Computed values

compound  case  method  remark  net charge on Si from ground-state IAO population analysis [e]
SiO2-covered Si3N4  Si atom (bonded to 1 H at 1.46 Å, 1 O at 1.63 Å and 2 N at 1.69 to 1.82 Å; 0.7 Å into the amorphous Si3N4 from the interface) in a stack  DFT-HSE06  one small model of the interface  1.37
SiO2 on (1-100) 4H-SiC  Si atom (bonded to 1 O at 1.64 Å and 3 C at 1.85 to 1.91 Å; 1.8 Å from the defect's centre; 0.1 Å into the 4H-SiC from the interface) at a C dangling bond (backed by three Si) (charge 0; spin moment 1 μB; 0.4 Å into the 4H-SiC from the interface) in a stack  DFT-HSE06  one small model of the interface  1.31